DFT results

BEEF-vdW predicts that rhombohedral ZnKN3O6 in R3 (on the lattice of KCdN3O6) has a calculated direct band gap of 2.516 eV.
ωB97X predicts that c-titanium disulfide (-1.6% uniaxial strain along [001]) has a calculated direct band gap of 4.206 eV.
DFT-HSE06 predicts that Pb4Cu4TeSSe4 in P-1 (on the lattice of Ba4Cu4TeSSe4) has a calculated direct band gap of 0.551 eV.
GW (G0W0 from PBEsol) gives rhombohedral In2ScKBr6 in R3 (at 3 GPa) a calculated direct band gap of 4.307 eV.
HSE06+D3 predicts that monoclinic YLiBr4 in P2/m (+2% uniaxial strain along [010], other dimensions held) has a calculated direct band gap of 4.382 eV, an E_strain of 1.507 meV/atom and a uniaxial tensile stress (negative in compression) of 0.823 GPa.
DFT-PBEsol predicts that tetragonal red lead has a calculated direct band gap of 1.231 eV.
M06-SX gives CdCl3 in C2 a calculated direct band gap of 4.653 eV.
DFT-HSE06 predicts that rhombohedral Al6PAs5 in R3 has a calculated direct band gap of 2.649 eV, a G_H of 44.52 GPa, a Hill Young's modulus E_H of 112.4 GPa, an elastic stiffness constant C11 of 143.7 GPa, an elastic stiffness constant C12 of 52.94 GPa and an elastic stiffness constant C13 of 37.67 GPa.
DFT-HSE06 predicts that rhombohedral PdSrBr6 in R-3 (+2% uniaxial strain along [1-100], other dimensions held) has a calculated direct band gap of 1.914 eV.
GW (G0W0 from PBE) gives tetragonal Ga2Ca3O6 in I4/mmm (+2% uniaxial strain along [100]) a calculated direct band gap of 3.935 eV and a median photon energy hν for optical transitions of 10.21 eV.
TASK gives Al5PSb4 in I-4 a calculated direct band gap of 2.404 eV.
BEEF-vdW predicts that Mg2ZnHgSe4 in Cm (+2% uniaxial strain along [100], other dimensions held) has a calculated direct band gap of 0.895 eV.
DFT-r2SCAN predicts that orthorhombic VSc2AsO8 in Amm2 has a calculated direct band gap of 3.564 eV.
DFT (LDA) gives monoclinic C6H8O5 in P2/c (at 4 GPa) a calculated direct band gap of 3.035 eV.
DFT-HSE06 predicts that YLuH2O2S2 in Pm has a calculated direct band gap of 4.358 eV and a direction-averaged hole mass m_h (harmonic mean) of 0.926 m_0.
rev-vdW-DF2 gives orthorhombic LiSb3O4Br2 in Amm2 (+2% biaxial strain in the (100) plane) a calculated direct band gap of 2.395 eV.
DFT-HSE06 gives SrTaNO2 in Ima2 (-4.5% biaxial strain in the (001) plane) a calculated direct band gap of 1.764 eV, an E_strain of 72.73 meV/atom and an average in-plane stress (tensile positive) of -17.10 GPa. In the lab, unstrained SrTaNO2 (I4/mcm) shows a band gap of 2.1 eV.
DFT-HSE06 gives rhombohedral Al3InBP5 in R3m (on the lattice of InAl3BAs5) a calculated direct band gap of 0.967 eV and a median photon energy hν for optical transitions of 5.210 eV.
DD-r²SCANH gives carbon tetrafluoride phase II (at 2 GPa) a calculated direct band gap of 17.40 eV.
DFT-HSE06 gives orthorhombic ordered In0.2Ga0.8Sb in Imm2 (on the lattice of InAl4Sb5) a calculated direct band gap of 0.442 eV.
DFT-HSE06 predicts that rhombohedral RbBrCl2 in R-3m (+2% biaxial strain in the (0001) plane) has a calculated direct band gap of 4.062 eV, an E_strain of 1.276 meV/atom and an average in-plane stress (tensile positive) of 0.378 GPa.
DFT-r2SCAN predicts that rhombohedral GaZnAsS in R3m (-1.6% biaxial strain in the (0001) plane) has a calculated direct band gap of 1.485 eV.
DFT-HSE06 predicts that orthorhombic ordered Sn0.2Ge0.8S in Immm (on the lattice of SnGe4Se5) has a calculated direct band gap of 0.440 eV.
r²SCAN+D3(BJ) gives triclinic C8H16N2O8S2 in P-1 (at 6 GPa) (remark: doubtful: the cell isn't fully relaxed) a calculated direct band gap of 3.292 eV.